We ran PBEsol+D3 on CsKLiInCl₆ (space group P3m1) (remark: doubtful: it includes the strain energy of another functional's geometry) and found that its Cs₂LiInCl₆–K₂LiInCl₆ mixing energy (P-3m1 endmembers as reference) is 6.441 meV/atom.